* TaC/GaN/TaC stack in short circuit ((0001)-oriented wurtzite film, C-terminated (111) electrodes), 8 cation layers thick, rock-salt TaC strained to match the film, single domain: PBEsol on r2SCAN+rVV10 geometries (remark: the same calculation in r2SCAN+rVV10 missed its lab check; an interface reacted; includes any change in the interface's bonding) change in the electron barrier on polarization switching (pointing away from the electrode minus toward it) -0.79 eV
* a shorted capacitor of polar (Pca21) Hf0.5Zr0.5O2 (001) between W(110) electrodes, 8 cation planes thick, ordered alloy, bcc W strained to fit the film, abrupt single-domain model, polarization counted from cubic fluorite, with Al in place of all the outermost cations and 1/2 O removed for each outermost cation at its top interface, at the bottom electrode: PBEsol on r2SCAN+rVV10 geometries (remark: the same calculation in r2SCAN+rVV10 missed its lab check; includes any change in the interface's bonding) change in the electron barrier on polarization switching (pointing away from the electrode minus toward it) -0.35 eV
* a shorted capacitor of tetragonal (P4mm) PbTiO3 (001) between Cr(001) electrodes, 17 cation planes thick, ending in TiO2, bcc Cr strained to fit the film, abrupt single-domain model: spin-polarized r2SCAN+rVV10 on geometries relaxed without spin (remark: the same calculation in r2SCAN+rVV10 missed its lab check; carriers spilled into the film in r2SCAN+rVV10, so barriers and fields reflect a pinned band edge, not the interface; includes any change in the interface's bonding) change in the electron barrier on polarization switching (pointing away from the electrode minus toward it) 0.52 eV
* metal-ferroelectric-metal stack of (001)-oriented P4mm PbTiO₃ and Pt(001) electrodes at zero bias, 13 cation planes thick, ending in TiO2, fcc Pt strained to fit the film, abrupt single-domain model: r2SCAN+rVV10 (remark: this method missed its lab check; a band edge is near the Fermi level in r2SCAN+rVV10, so carriers may spill into the film; includes any change in the interface's bonding) change in the electron barrier on polarization switching (pointing away from the electrode minus toward it) 0.53 eV, change in the electron barrier on polarization switching (pointing away from the electrode minus toward it, scaled to a thick film) 0.60 eV, effective screening length 0.029 Å
* LaNiO₃(001)/wz-AlN(0001)/LaNiO₃(001) heterostructure in short circuit with LaO electrode termination at both interfaces, 8 cation layers thick, cubic perovskite LaNiO₃ strained to match the film, single domain with abrupt interfaces: PBEsol on r2SCAN+rVV10 geometries (remark: the same calculation in r2SCAN+rVV10 missed its lab check; an electrode reconstructed; a band edge is near the Fermi level in r2SCAN+rVV10, so carriers may spill into the film; includes any change in the interface's bonding) change in the electron barrier on polarization switching (pointing away from the electrode minus toward it) 3.97 eV
* a shorted capacitor of tetragonal (P4mm) KNbO3 (001) between Al(001) electrodes, 16 cation planes thick, ending in NbO2 below and KO above, fcc Al strained to fit the film, abrupt single-domain model, at the bottom electrode: PBEsol with a finer k-mesh on r2SCAN+rVV10 geometries (remark: the same calculation in r2SCAN+rVV10 missed its lab check; an electrode reconstructed; sensitive to the k-mesh; carriers spilled into the film in r2SCAN+rVV10, so barriers and fields reflect a pinned band edge, not the interface; includes any change in the interface's bonding) change in the electron barrier on polarization switching (pointing away from the electrode minus toward it) 0.05 eV
* orthorhombic (Pca2_1) Hf₀.₅Zr₀.₅O₂(001) ferroelectric capacitor with Ti-terminated TiN(111) electrodes at zero bias, 8 cation planes thick, ordered alloy, rock-salt TiN strained to fit the film, abrupt single-domain model, polarization counted from cubic fluorite, with 1/6 O added for each outermost cation at its top interface, at the top electrode: LDA on r2SCAN+rVV10 geometries (remark: the same calculation in r2SCAN+rVV10 missed its lab check; sensitive to spin; includes any change in the interface's bonding) change in the electron barrier on polarization switching (pointing away from the electrode minus toward it) -0.08 eV
* short-circuited TiB₂/wz-Al₀.₆₇Sc₀.₃₃N/TiB₂ heterostructure (B-terminated electrodes, all layers (0001)-oriented), TiB₂ of AlB₂ structure type constrained to the film's in-plane cell, ordered alloy 8 cationic layers thick with minority cations along zigzag chains, one domain, sharp interfaces: PBEsol on r2SCAN+rVV10 geometries (remark: the same calculation in r2SCAN+rVV10 missed its lab check; the electrode is strained by up to 6.8%; an electrode reconstructed; includes any change in the interface's bonding) change in the electron barrier on polarization switching (pointing away from the electrode minus toward it) -1.30 eV
* (001)-oriented polar orthorhombic ZrO₂ (space group Pca2_1) between short-circuited (110)-oriented vanadium electrodes, 8 cation layers thick, bcc V strained to match the film, single domain with abrupt interfaces, polarization relative to cubic fluorite: r2SCAN+rVV10 (remark: this method missed its lab check; a band edge is near the Fermi level in r2SCAN+rVV10, so carriers may spill into the film; includes any change in the interface's bonding) change in the electron barrier on polarization switching (pointing away from the electrode minus toward it) 0.65 eV, change in the electron barrier on polarization switching (pointing away from the electrode minus toward it, scaled to a thick film) 0.78 eV, effective screening length 0.064 Å
* a shorted capacitor of tetragonal (P4mm) KNbO3 (001) between VN(001) electrodes, 17 cation planes thick, ending in NbO2, rock-salt VN strained to fit the film, abrupt single-domain model: RPBE on r2SCAN+rVV10 geometries (remark: the same calculation in r2SCAN+rVV10 missed its lab check; sensitive to the k-mesh; carriers spilled into the film in r2SCAN+rVV10, so barriers and fields reflect a pinned band edge, not the interface; includes any change in the interface's bonding) change in the electron barrier on polarization switching (pointing away from the electrode minus toward it) 0.03 eV
* shorted metal/AlN/metal structure ((0001)-oriented wurtzite film, Ru(0001) electrodes), 10 cation planes thick, hcp Ru strained to fit the film, abrupt single-domain model: r2SCAN+rVV10 (remark: this method missed its lab check; sensitive to the k-mesh; includes any change in the interface's bonding) change in the electron barrier on polarization switching (pointing away from the electrode minus toward it) -0.18 eV, change in the electron barrier on polarization switching (pointing away from the electrode minus toward it, scaled to a thick film) -0.17 eV, effective screening length -0.006 Å
* a shorted capacitor of tetragonal (P4mm) BaTiO3 (001) between Pt(001) electrodes, 17 cation planes thick, ending in TiO2, at -3% biaxial strain, fcc Pt strained to fit the film, abrupt single-domain model: r2SCAN+rVV10 (remark: this method missed its lab check; a band edge is near the Fermi level in r2SCAN+rVV10, so carriers may spill into the film; includes any change in the interface's bonding) change in the electron barrier on polarization switching (pointing away from the electrode minus toward it) 0.62 eV, change in the electron barrier on polarization switching (pointing away from the electrode minus toward it, scaled to a thick film) 0.68 eV, effective screening length 0.058 Å
* a shorted capacitor of wurtzite Al0.67Sc0.33N (0001) between Al(111) electrodes, 8 cation planes thick, ordered alloy with zigzag chains of the rarer cation, fcc Al strained to fit the film, abrupt single-domain model, with 1/3 N removed for each outermost cation at its top interface, at the bottom electrode: PBEsol on r2SCAN+rVV10 geometries (remark: the same calculation in r2SCAN+rVV10 missed its lab check; an electrode reconstructed; includes any change in the interface's bonding) change in the electron barrier on polarization switching (pointing away from the electrode minus toward it) -0.21 eV
* short-circuited WN/wz-Al₀.₆₇Sc₀.₃₃N/WN heterostructure (W-terminated electrodes, all layers (0001)-oriented), WN of NiAs structure type constrained to the film's in-plane cell, ordered alloy 8 cationic layers thick with minority cations along zigzag chains, one domain, sharp interfaces: TASK on r2SCAN+rVV10 geometries (remark: the same calculation in r2SCAN+rVV10 missed its lab check; includes any change in the interface's bonding) change in the electron barrier on polarization switching (pointing away from the electrode minus toward it) -1.04 eV
* SrMoO₃(001)/wz-Al₀.₆₇Sc₀.₃₃N(0001)/SrMoO₃(001) heterostructure in short circuit with SrO electrode termination at both interfaces, 8 cation planes thick, ordered alloy with zigzag chains of the rarer cation, cubic perovskite SrMoO3 strained to fit the film, abrupt single-domain model: RPBE on r2SCAN+rVV10 geometries (remark: the same calculation in r2SCAN+rVV10 missed its lab check; an electrode reconstructed; sensitive to spin; carriers spilled into the film in r2SCAN+rVV10, so barriers and fields reflect a pinned band edge, not the interface; includes any change in the interface's bonding) change in the electron barrier on polarization switching (pointing away from the electrode minus toward it) 2.49 eV
* ferroelectric orthorhombic (Pca2_1) HfO₂(111) sandwiched between short-circuited Al(111) electrodes, 6 cation layers thick, fcc Al strained to match the film, abrupt interfaces, single domain, polarization referenced to cubic fluorite: TASK on r2SCAN+rVV10 geometries (remark: the same calculation in r2SCAN+rVV10 missed its lab check; includes any change in the interface's bonding) change in the electron barrier on polarization switching (pointing away from the electrode minus toward it) -0.22 eV
* a shorted capacitor of tetragonal (P4mm) KNbO3 (001) between NiO2-ended LaNiO3(001) electrodes, 17 cation planes thick, ending in KO, cubic perovskite LaNiO3 strained to fit the film, abrupt single-domain model: RPBE on r2SCAN+rVV10 geometries (remark: the same calculation in r2SCAN+rVV10 missed its lab check; sensitive to spin; carriers spilled into the film in r2SCAN+rVV10, so barriers and fields reflect a pinned band edge, not the interface; includes any change in the interface's bonding) change in the electron barrier on polarization switching (pointing away from the electrode minus toward it) 0.65 eV
* short-circuited metal-ferroelectric-metal stack of orthorhombic Pca2_1 HfO₂(001) with LaO-terminated LaNiO₃(001) on both sides, 8 cation planes thick, cubic perovskite LaNiO3 strained to fit the film, abrupt single-domain model, polarization counted from cubic fluorite: PBEsol on r2SCAN+rVV10 geometries (remark: the same calculation in r2SCAN+rVV10 missed its lab check; the electrode is strained by up to 6.6%; an electrode reconstructed; includes any change in the interface's bonding) change in the electron barrier on polarization switching (pointing away from the electrode minus toward it) 0.27 eV
* a shorted capacitor of tetragonal (P4mm) PbTiO3 (001) between Co-ended CoAl(001) electrodes, 17 cation planes thick, ending in PbO, CsCl-type CoAl strained to fit the film, abrupt single-domain model: PBEsol on r2SCAN+rVV10 geometries (remark: the same calculation in r2SCAN+rVV10 missed its lab check; sensitive to spin; carriers spilled into the film in r2SCAN+rVV10, so barriers and fields reflect a pinned band edge, not the interface; includes any change in the interface's bonding) change in the electron barrier on polarization switching (pointing away from the electrode minus toward it) 0.73 eV
* a shorted capacitor of polar (Pca21) Hf0.5Zr0.5O2 (001) between Mo(111) electrodes, 8 cation planes thick, ordered alloy, bcc Mo strained to fit the film, abrupt single-domain model, polarization counted from cubic fluorite: r2SCAN+rVV10 (remark: this method missed its lab check; the electrode is strained by up to 6.3%; an electrode reconstructed; includes any change in the interface's bonding) change in the electron barrier on polarization switching (pointing away from the electrode minus toward it) -0.79 eV, change in the electron barrier on polarization switching (pointing away from the electrode minus toward it, scaled to a thick film) -0.65 eV, effective screening length -0.052 Å
* tetragonal (P4mm) PbTiO₃(001) sandwiched between SrO-terminated SrRuO₃(001) electrodes under short-circuit conditions, 17 cation planes thick, ending in TiO2, cubic perovskite SrRuO3 strained to fit the film, abrupt single-domain model, with Hf in place of all the outermost cations at its top interface, at the top electrode: LDA on r2SCAN+rVV10 geometries (remark: the same calculation in r2SCAN+rVV10 missed its lab check; sensitive to spin; a band edge is near the Fermi level in r2SCAN+rVV10, so carriers may spill into the film; carriers spilled into the film in r2SCAN+rVV10, so barriers and fields reflect a pinned band edge, not the interface; includes any change in the interface's bonding) change in the electron barrier on polarization switching (pointing away from the electrode minus toward it) 0.85 eV
* wurtzite-phase GaN(0001) film with top and bottom MoSi₂(110) electrodes shorted together, 8 cation planes thick, tetragonal MoSi2 strained to fit the film, single domain: LDA on r2SCAN+rVV10 geometries (remark: the same calculation in r2SCAN+rVV10 missed its lab check; the electrode is strained by up to 5.8%; an electrode reconstructed; an interface reacted; includes any change in the interface's bonding) change in the electron barrier on polarization switching (pointing away from the electrode minus toward it) -0.58 eV
* a shorted capacitor of wurtzite Al0.67Sc0.33N (0001) between N-ended NbN(111) electrodes, 8 cation planes thick, ordered alloy with zigzag chains of the rarer cation, rock-salt NbN strained to fit the film, abrupt single-domain model: RPBE on r2SCAN+rVV10 geometries (remark: the same calculation in r2SCAN+rVV10 missed its lab check; the electrode is strained by up to 5.0%; an electrode reconstructed; includes any change in the interface's bonding) change in the electron barrier on polarization switching (pointing away from the electrode minus toward it) 0.12 eV
* ferroelectric orthorhombic (Pca2_1) ZrO₂(111) sandwiched between short-circuited Rh(111) electrodes, 6 cation layers thick, fcc Rh strained to match the film, abrupt interfaces, single domain, polarization referenced to cubic fluorite: PBEsol on r2SCAN+rVV10 geometries (remark: the same calculation in r2SCAN+rVV10 missed its lab check; includes any change in the interface's bonding) change in the electron barrier on polarization switching (pointing away from the electrode minus toward it) -0.11 eV
* (111)-oriented polar orthorhombic Hf₀.₅Zr₀.₅O₂ (space group Pca2_1) between short-circuited (0001)-oriented ruthenium electrodes, 6 cation planes thick, ordered alloy, hcp Ru strained to fit the film, abrupt single-domain model, polarization counted from cubic fluorite, with Nb in place of all the outermost cations and 1/2 O added for each outermost cation at its top interface, at the top electrode: PBEsol on r2SCAN+rVV10 geometries (remark: the same calculation in r2SCAN+rVV10 missed its lab check; includes any change in the interface's bonding) change in the electron barrier on polarization switching (pointing away from the electrode minus toward it) -0.30 eV
* wurtzite-phase AlN(0001) film with top and bottom NiSi₂(110) electrodes shorted together, film thickness 8 cation planes, fluorite NiSi₂ electrodes strained to the film, sharp interfaces, single domain: PBEsol with a finer k-mesh on r2SCAN+rVV10 geometries (remark: the same calculation in r2SCAN+rVV10 missed its lab check; an electrode reconstructed; includes any change in the interface's bonding) change in the electron barrier on polarization switching (pointing away from the electrode minus toward it) -0.61 eV
* polar o-phase (Pca21) ZrO₂(001) with NiAl(110) top and bottom contacts shorted together, 8 cation layers, mismatch taken up by straining the CsCl-type NiAl, abrupt interfaces, no domain walls, P = 0 taken at cubic fluorite: r2SCAN+rVV10 (remark: this method missed its lab check; the electrode is strained by up to 7.8%; an electrode reconstructed; includes any change in the interface's bonding) change in the electron barrier on polarization switching (pointing away from the electrode minus toward it) 0.41 eV, change in the electron barrier on polarization switching (pointing away from the electrode minus toward it, scaled to a thick film) 0.43 eV, effective screening length 0.035 Å
* TiN/Al₀.₆₇Sc₀.₃₃N/TiN stack in short circuit ((0001)-oriented wurtzite film, Ti-terminated (111) electrodes), 8-cation-layer film, minority cations ordered in zigzag chains, NaCl-type TiN electrodes strained to the film's lattice, monodomain, sharp interfaces: RPBE on r2SCAN+rVV10 geometries (remark: the same calculation in r2SCAN+rVV10 missed its lab check; the electrode is strained by up to 5.6%; includes any change in the interface's bonding) change in the electron barrier on polarization switching (pointing away from the electrode minus toward it) -0.98 eV
* short-circuited ZrB₂/wz-AlN/ZrB₂ heterostructure (Zr-terminated electrodes, all layers (0001)-oriented), t_FE = 8 cation layers, ZrB₂ (AlB₂ type) strained to match the FE, single domain, abrupt metal/FE interfaces: PBEsol on r2SCAN+rVV10 geometries (remark: the same calculation in r2SCAN+rVV10 missed its lab check; includes any change in the interface's bonding) change in the electron barrier on polarization switching (pointing away from the electrode minus toward it) -2.05 eV
* metal-ferroelectric-metal stack of (001)-oriented P4mm KNbO₃ and Au(001) electrodes at zero bias, 17 cation planes thick, ending in NbO2, fcc Au strained to fit the film, abrupt single-domain model: LDA on r2SCAN+rVV10 geometries (remark: the same calculation in r2SCAN+rVV10 missed its lab check; sensitive to the k-mesh; carriers spilled into the film in r2SCAN+rVV10, so barriers and fields reflect a pinned band edge, not the interface; includes any change in the interface's bonding) change in the electron barrier on polarization switching (pointing away from the electrode minus toward it) 0.04 eV
* FE BaTiO₃ (tetragonal, P4mm, (001) orientation) contacted on both sides by TiN(001) electrodes shorted together, 17 cation planes thick, ending in BaO, rock-salt TiN strained to fit the film, abrupt single-domain model: LDA on r2SCAN+rVV10 geometries (remark: the same calculation in r2SCAN+rVV10 missed its lab check; the electrode is strained by up to 6.1%; carriers spilled into the film in r2SCAN+rVV10, so barriers and fields reflect a pinned band edge, not the interface; includes any change in the interface's bonding) change in the electron barrier on polarization switching (pointing away from the electrode minus toward it) -0.48 eV
* a shorted capacitor of polar (Pca21) Hf0.5Zr0.5O2 (001) between Cu(001) electrodes, 8 cation planes thick, ordered alloy, fcc Cu strained to fit the film, abrupt single-domain model, polarization counted from cubic fluorite: LDA on r2SCAN+rVV10 geometries (remark: the same calculation in r2SCAN+rVV10 missed its lab check; includes any change in the interface's bonding) change in the electron barrier on polarization switching (pointing away from the electrode minus toward it) -0.04 eV